Within r2SCAN, intermetallic YbHgPb (P6₃/mmc) is found to have a computed band gap with spin-orbit coupling of 0.00 eV.
Within r2SCAN, uranium tantalum nitride (UTaN₂) (Pnma) is found to have a computed band gap with spin-orbit coupling of 0.00 eV.
uranium nickel antimonide (UNiSb₂) (P4/nmm) was studied in r2SCAN, where its computed band gap with spin-orbit coupling equals 0.00 eV.
Within HSE06, Ba4CaZr5O15 (P4/m) is found to have a computed band gap with spin-orbit coupling of 4.69 eV.
Within r²SCAN+rVV10, yttrium tin telluride (Y₂SnTe) (P4/mmm) is found to have a computed band gap with spin-orbit coupling of 0.00 eV.
Within r2SCAN, gold tin antimonide (Au₅SnSb₂) (P2₁/m) is found to have a computed band gap with spin-orbit coupling of 0.00 eV.
Within r2SCAN, intermetallic Ti₆IrZn₅ (Cmmm) is found to have a computed band gap with spin-orbit coupling of 0.00 eV.
Li₄MnNb₂WO₁₂ (P1) was studied in HSE06, where its computed band gap with spin-orbit coupling equals 3.20 eV.
Within r2SCAN, YHfAl4 (F-43m) is found to have a computed band gap with spin-orbit coupling of 0.00 eV.
Within r2SCAN, intermetallic VFePt₆ (P4/mmm) is found to have a computed band gap with spin-orbit coupling of 0.00 eV.
Within r2SCAN, intermetallic Sc₃ZrSn (P2₁/m) is found to have a computed band gap with spin-orbit coupling of 0.00 eV.
Within r2SCAN, ZrCoRhSn (F-43m) is found to have a computed band gap with spin-orbit coupling of 0.00 eV.
intermetallic NpAl₄ (Imma) was studied in r2SCAN, where its computed band gap with spin-orbit coupling equals 0.00 eV.
Within r²SCAN+rVV10, niobium telluride (Nb₅Te₈) (C2/m) is found to have a computed band gap with spin-orbit coupling of 0.00 eV.
magnesium tantalum boride (MgTa₂B₆) (P6/mmm) was studied in r2SCAN, where its computed band gap with spin-orbit coupling equals 0.00 eV.
intermetallic Pd₁₂Au₆Sn (R-3) was studied in r2SCAN, where its computed band gap with spin-orbit coupling equals 0.00 eV.
Within HSE06, intermetallic Na₂HgPb (Cmcm) is found to have a computed band gap with spin-orbit coupling of 0.00 eV.
Within r2SCAN, palladium thallium selenide (Pd₅TlSe) (P4/mmm) is found to have a computed band gap with spin-orbit coupling of 0.00 eV.
Within r2SCAN, barium magnesium platinum germanide (Ba₂MgPt₃Ge₄) (P-4m2) is found to have a computed band gap with spin-orbit coupling of 0.00 eV.
silver bismuth tin telluride (AgBiSn₂Te₄) (P2/m) was studied in HSE06, where its computed band gap with spin-orbit coupling equals 0.00 eV.
intermetallic Cu₂PtGa (F-43m) was studied in r2SCAN, where its computed band gap with spin-orbit coupling equals 0.00 eV.
Within r2SCAN, Ca3Au2In4 (C2/m) is found to have a computed band gap with spin-orbit coupling of 0.00 eV.
HfZr2TiN (P4/mmm) was studied in r2SCAN, where its computed band gap with spin-orbit coupling equals 0.00 eV.
Within r2SCAN, Li3PrSb2 (P-3m1) (remark: 4f levels left out) is found to have a computed band gap with spin-orbit coupling of 0.00 eV.